Crystal; System; Functional; Remark; Result
β-Si3N4(0001) surface with 6.0 NH2/nm² and 6.0 NH/nm²; reaction N-H* + SiMe(NMe2)3 → N-SiMe(NMe2)2* + HNMe2 (first ligand exchange), A = 1.50 nm² per surface cell; HSE06-D3(BJ)//r2SCAN+rVV10; r2SCAN+rVV10 missed its lab check on barriers; "activation barrier (from the adsorbed state) 2.10 eV; transition-state energy (relative to the separated reactants) 1.39 eV; reverse barrier (from the adsorbed products) 2.27 eV; overall barrier (largest rise from any state to a later one, desorption included) 2.10 eV"
•Si≡(Ge,O,Si) dangling bond near the interface of the HfO2/SiO2/Si0.75Ge0.25(001) stack with the Si0.75Ge0.25 strained to Si; 0.6 Å into the Si0.75Ge0.25 from interface 1, the upper (001) face of Si0.75Ge0.25 against SiO2, total charge 0, reaction: Si• + HF → Si-F + H; r2SCAN; "one path at one site in one model; the released atom ends up bonded, not free; not checked against measurements"; reverse barrier 1.86 eV
In-Ga-Zn oxide (amorphous, 2:1:1 metal atomic ratio); O atom (neighbours Zn at 1.83 Å (which has 3 O), In at 2.06 Å (5 O), In at 2.17 Å (6 O)), no defects, quench #1, broadening = 1 eV, energy calibrated to expt. ZnO peak; r2SCAN with half a core hole; "not checked against measurements; a learned potential made the glass"; "peak cross-section of the O K-edge absorption (1st of 3 peaks) 1.45 Mb; peak cross-section of the O K-edge absorption (2nd of 3 peaks) 0.71 Mb; peak cross-section of the O K-edge absorption (3rd of 3 peaks) 0.70 Mb"
gas-phase DEA pathway from PH2(NH2) to the fragment anion NH2⁻ and its neutral counterpart PH2; -; ωB97M-V//ωB97X-D3(BJ); not checked against measurements; thermochemical threshold energy at 0 K 2.60 eV
hydrolysis of the Ge–O bond in the GeO2 cluster model GeCl2(OH)-OGeH3 by H2O in aqueous solution; 3 additional explicit water molecules, pure water, associative mechanism; PBE0-D3(BJ)/SMD//B3LYP-D4; "this method missed its lab check; the change with temperature is unreliable"; "log10 of the Eyring rate per bond in s⁻¹ (80 °C, in pure water) 6.7; log10 of the Eyring rate per bond in s⁻¹ (160 °C, in pure water) 6.3"
amorphous In-Ga-Zn oxide (In:Ga:Zn = 1:2:1); "O atom (bonded to 1 In and 2 Ga; 3.92 Å from the defect) at interstitial H (charge +1; as a hydroxyl; nearest metals Ga at 2.5 Å, In at 2.7 Å, Zn at 2.7 Å, In at 2.9 Å and Ga at 2.9 Å)"; LAK on r2SCAN geometries; "such values missed their lab check; a learned potential made the glass"; quadrupole coupling C_Q of ¹⁷O 5.45 MHz
the aqueous half-reaction [Ir(OH)4(H2O)2] + e⁻ ⇌ [Ir(OH)4(H2O)2]⁻; -; ωB97M-V/SMD//B3LYP-D4 with 12 explicit outer waters; the method's mean absolute error on like measurements is 0.19 V; standard reduction potential vs SHE 0.45 V
elementary step Ir(cyclo[CCH2CH2CHCHCH2CH2CH])(ads) → Ir(ads) + cyclo[CCH2CH2CHCHCH2CH2CH](ads) on the Ir(211) surface; -; optB88-vdW//rev-vdW-DF2; this method puts whole depositions too far uphill; reaction energy (each species adsorbed separately) 0.42 eV